Simulation summary

Sc$_3$GeSe$_2$ (Immm, orthorhombic)
functional: HSE06
θ$_D$ from the mean sound velocity: 411.7 K

AuHf$_4$N$_2$S (P$\bar{6}$m2, hexagonal)
functional: r2SCAN+SOC
cell volume per atom: 15.0 Å^3/atom

Bi$_2$CeLi$_3$ (P$\bar{3}$m1, trigonal), (10$\bar{1}$0) in-plane biaxial strain of +1.5%, no out-of-plane cell relaxation
functional: HSE06
magnetic moment: 0.17 Bohr magnetons per atom

YHBrI (P6$_3$mc, hexagonal), under 1 GPa pressure
functional: HSE06+D3
lowest optical phonon frequency at Γ (imaginary shown as negative): 16.70 cm-1

Hf$_4$SbC$_2$As (P$\bar{6}$m2, hexagonal)
functional: r2SCAN
ρ(300 K): 58.2 uOhm cm

BaSrSi4 (C2221)
functional: r2SCAN
isotropic aggregate V$_S$: 3.141 km/s
θ$_D$ from the mean sound velocity: 357.6 K

ZnNaCsS$_2$ (I$\bar{4}$m2, tetragonal)
functional: LDA+U
θ$_D$ from the mean sound velocity: 245.4 K

ThBaF$_6$ (Fm$\bar{3}$m, cubic)
functional: HISS
lowest optical phonon frequency at Γ (imaginary shown as negative): 34.79 cm-1

ZnCo$_2$HfGe$_2$ (P$\bar{3}$m1, trigonal)
functional: PBEsol
in-plane ρλ product: 11.72 10⁻¹⁶ Ω m²
product of resistivity and electron mean free path along the c direction: 11.07 10⁻¹⁶ Ω m²
Poisson's ratio from the Hill-averaged bulk and shear moduli: 0.339
longitudinal wave velocity of the polycrystalline aggregate: 4.922 km/s
isotropic aggregate V$_S$: 2.431 km/s
θ$_D$ from the mean sound velocity: 338.8 K

BAl$_2$N$_3$ (Cc, monoclinic)
functional: r2SCAN+D4
mean clamped-ion dielectric constant: 4.482
polarization-averaged long-wavelength refractive index: 2.117

MgBaSbH (P3m1, trigonal)
functional: PBEsol
elastic modulus C$_{13}$: 21.17 GPa
elastic modulus C$_{33}$: 34.04 GPa
elastic modulus C$_{44}$: 31.28 GPa
Poisson's ratio from the Hill-averaged bulk and shear moduli: 0.210
longitudinal wave velocity of the polycrystalline aggregate: 3.807 km/s
isotropic aggregate V$_S$: 2.305 km/s

Ti3MoCuNi (I4/mmm), +1% biaxial strain in the (110) plane
functional: PBEsol
calculated band gap: 0.00 eV

Zn$_2$Pb$_3$S$_2$Se$_3$ (R3m, rhombohedral)
functional: r2SCAN+rVV10
E$_f$: -0.61 eV/atom

ZrMo$_2$S$_3$Te$_3$ (P3m1, trigonal), at the lattice parameters of Hf$_2$ZrS$_3$Te$_3$
functional: PBEsol+DMFT
maximum dynamically screened moment of a d shell in the paramagnetic state: 2.126 μB
highest instantaneous on-site magnetic moment of the d electrons: 2.603 μB

Cu$_2$La$_4$O (I4/mmm, tetragonal)
functional: optB86b-vdW+U
density of states within about 0.2 eV of the Fermi energy: 0.839 states/eV per atom

cubic Ba₂HfMnO₆ (Fm3̄m)
functional: PBEsol
remark: not the ground state
cell volume per atom: 12.8 Å^3/atom